Computed values

With r2SCAN+U, with HSE06's ε∞, we obtain for orthorhombic CaMoO3 (space group No. 62) a static dielectric constant of 23.
Calculations on CrO(OH) (space group Pmn21) with r2SCAN+U, with HSE06's ε∞ yield a static dielectric constant of 10.
Calculations on orthorhombic GaLaN2 (space group No. 33) with r2SCAN meta-GGA yield a static dielectric constant of 19.
With r2SCAN+U, with HSE06's ε∞, we obtain for monoclinic Mn2O6Ti (space group No. 12) a static dielectric constant of 28.
When GeO2 (phase not stated) is measured, the static permittivity is 7.44 (in the basal plane, 298 K, infrared). With HSE06 hybrid DFT, we obtain for alpha-PbO2-type GeO2 a static dielectric constant of 13.
Calculations on Ba5In4Sb6 (space group Pmmn) with r2SCAN+rVV10 yield a static dielectric constant of 19.
With r2SCAN meta-GGA, we obtain for tetragonal Ba2O5W (space group No. 99) a static dielectric constant of 18.
With r2SCAN meta-GGA, we obtain for Ag2Cr3Hf4Si3O24 (space group C2) a static dielectric constant of 10.